Calculated properties

compound	system	theory	remark	harmonic wavenumber of the O–H stretching mode [1/cm]	O-H bond length [Å]	Bader charge of H [e]
H interstitial in amorphous In-La-O (In:La = 5:1)	charge -1, as a hydroxyl whose O is bonded to In at 2.15 Å, In at 2.18 Å, La at 2.64 Å, with the next O 2.35 Å from H	r2SCAN	a learned potential made the glass; this method's wavenumbers just missed their lab check	3708	0.966	0.55
H interstitial in amorphous Ga-Sn-O (Ga:Sn = 1:1)	charge -1, as a hydroxyl whose O is bonded to Sn at 2.08 Å, Sn at 2.30 Å, with the next O 1.76 Å from H	r2SCAN	a learned potential made the glass; this method's wavenumbers just missed their lab check	3196	0.991	0.61
interstitial H in a non-crystalline In-Si-Zn mixed oxide (In:Si:Zn = 3:1:2 by moles of metal)	charge -1, as a hydroxyl whose O is bonded to Zn at 2.12 Å, In at 2.24 Å, In at 2.30 Å, with the next O 1.6 Å from H	r2SCAN	a learned potential made the glass; this method's wavenumbers just missed their lab check	3192	0.990	0.61
H interstitial in amorphous In-Ti-O (In:Ti = 5:1)	charge -1, as a hydroxyl whose O is bonded to In at 2.09 Å, In at 2.13 Å, with the next O 1.72 Å from H	r2SCAN	a learned potential made the glass; this method's wavenumbers just missed their lab check	3234	0.987	0.62
interstitial H in a non-crystalline In-Sn-Zn mixed oxide (In:Sn:Zn = 4:1:1 by moles of metal)	charge -1, as a hydroxyl whose O is bonded to In at 2.14 Å, In at 2.19 Å, In at 2.29 Å, with the next O 1.7 Å from H	r2SCAN	a learned potential made the glass; this method's wavenumbers just missed their lab check	3250	0.987	0.59
interstitial H in amorphous Sn-Zn oxide (Sn:Zn = 1:1)	charge +1, as a hydroxyl whose O is bonded to Zn at 1.98 Å, Zn at 1.99 Å, Zn at 2.03 Å, with the next O 1.64 Å from H	r2SCAN	a learned potential made the glass; this method's wavenumbers just missed their lab check	3031	0.999	0.63
H interstitial in amorphous In-W-O (In:W = 14:1)	charge -1, as a hydroxyl whose O is bonded to In at 2.14 Å, In at 2.20 Å, In at 2.43 Å, with the next O 2.07 Å from H	r2SCAN	a learned potential made the glass; this method's wavenumbers just missed their lab check	3664	0.968	0.59
interstitial H in amorphous In-Sn-Zn oxide (In:Sn:Zn = 3:1:2)	charge +1, as a hydroxyl whose O is bonded to In at 2.15 Å, In at 2.19 Å, Zn at 2.36 Å, with the next O 1.9 Å from H	r2SCAN	a learned potential made the glass; this method's wavenumbers just missed their lab check	3287	0.989	0.63